DFT results

reaction W(CH3)* → W* + CH3* on Si-terminated tetragonal WSi2(112) precovered with 4.8 CH per nm², surface cell area 1.24 nm²
functional: harmonic transition-state theory on rev-vdW-DF2
remark: this method missed its lab check on clean surfaces' barriers; the layer rearranges into a higher form than its reference, and a lower one may exist; the surface itself rearranges; only an estimate, as no saddle converged
log10 of the reverse reaction rate per site in s⁻¹ at unit coverages and 300 °C: -1.3

reaction RuCp2* + O* → Ru(Cp)* + cyclo[CH(O)CHCHCHCH]* on Ru(10-15)
functional: harmonic transition-state theory on r²SCAN+rVV10//rev-vdW-DF2
remark: the same calculation in rev-vdW-DF2 missed its lab check on barriers; an adsorbate's ring lies on the surface, and has nearly left its metal; only an estimate, as no saddle converged
log10 of the reverse reaction rate per site in s⁻¹ at unit coverages and 300 °C: -8.4

elementary step SiHCl₃* → SiHCl₂* + Cl* on Mo₃Si(110) (Si termination) with N(CH₃)₂ pre-adsorbed at 3.7 per nm², surface cell area 1.35 nm²
functional: harmonic transition-state theory on optB88-vdW//rev-vdW-DF2
remark: the same calculation in rev-vdW-DF2 missed its lab check on clean surfaces' barriers; the layer rearranges into a higher form than its reference, and a lower one may exist; the barrier may be too high, as the path starts above the reactants' lowest state; the search may have missed a lower arrangement of the layer; a lower path may have been missed; DFT didn't follow the whole path
log10 of the reverse reaction rate per site in s⁻¹ at unit coverages and 300 °C: -5.1

reaction Ir(CO)* → Ir* + CO* on Si-terminated IrSi(011) (axes b < a < c) precovered with 15.3 Si per nm², surface cell area 1.57 nm²
functional: harmonic transition-state theory on optB88-vdW//rev-vdW-DF2
remark: the same calculation in rev-vdW-DF2 missed its lab check on clean surfaces' barriers; the surface itself rearranges; an adsorbed state may be short-lived; the barrier may be far too high, as the path may not begin at the reactant's lowest pose; the layer is metastable; only an estimate, as no saddle converged
log10 of the reverse reaction rate per site in s⁻¹ at unit coverages and 300 °C: 11.0

reaction cyclo[C(CHCH2)CHCHCHCH]* → cyclo[C(CCH2)CHCHCHCH]* + H* on Ru/Si-terminated CsCl-type RuSi(110) precovered with 14.4 Si per nm², surface cell area 0.97 nm²
functional: harmonic transition-state theory on rev-vdW-DF2
remark: this method missed its lab check on clean surfaces' barriers; the surface itself rearranges; the barrier may be too high, as the path starts above the reactants' lowest state; the layer rearranges into a higher form than its reference, and a lower one may exist
log10 of the reverse reaction rate per site in s⁻¹ at unit coverages and 300 °C: 2.2

bond scission in SiH₃N(CH₃)₂* to give N(CH₃)₂* and SiH₃* on NiSi(010) with a mixed Ni–Si termination (axis convention b < a < c)
functional: harmonic transition-state theory on r²SCAN+rVV10//rev-vdW-DF2
remark: the same calculation in rev-vdW-DF2 missed its lab check on barriers; a pose with a barely broken bond is lower
log10 of the reverse reaction rate per site in s⁻¹ at unit coverages and 300 °C: 8.4

reaction Al(EtCp)(CH3)* → Al(CH3)* + (EtCp)* on Al-terminated NiAl(100)
functional: harmonic transition-state theory on RPBE//rev-vdW-DF2
log10 of the reverse reaction rate per site in s⁻¹ at unit coverages and 300 °C: -2.9

surface reaction CH₃CH₂I* → C₂H₅* + I* over Rh(111) in the presence of 1.9 adsorbed acac groups per nm², 1.57 nm² cell, acac: acetylacetonate
functional: harmonic transition-state theory on RPBE//rev-vdW-DF2
log10 of the reverse reaction rate per site in s⁻¹ at unit coverages and 300 °C: -1.8